Calculated properties

Within r²SCAN, the (20-21) surface of Sr2Rh12Si7 (P-6) is found to have an E$_{surf}$ of 1.83 J/m^2.

Within r²SCAN, the (100) facet of NaAlSe$_{2}$ (I4/mcm, tetragonal) is found to have an E$_{surf}$ of 0.19 J/m^2.

Within r²SCAN, the (100) surface of NbSn (P213) is found to have an E$_{surf}$ of 1.32 J/m^2.

Within r2SCAN+rVV10, the (100) facet of BaCaSi (Pnma, orthorhombic) is found to have an E$_{surf}$ of 0.68 J/m^2.

Within r²SCAN, the (221) facet of NaAg$_{4}$Ga$_{2}$ (P4$_{2}$/mnm, tetragonal) is found to have an E$_{surf}$ of 0.78 J/m^2.

The (10$\bar{1}$4) facet of PbSnTe$_{2}$ (R$\bar{3}$m, rhombohedral) was studied in r2SCAN+rVV10, where its E$_{surf}$ equals 0.34 J/m^2.

The (20$\bar{1}$) facet of Cu$_{2}$Al$_{2}$Te$_{3}$Se (C2, monoclinic) was studied in r²SCAN, where its E$_{surf}$ equals 0.44 J/m^2.

Within r²SCAN, the (0001) surface of HfZr3C2 (R-3m) is found to have an E$_{surf}$ of 2.33 J/m^2.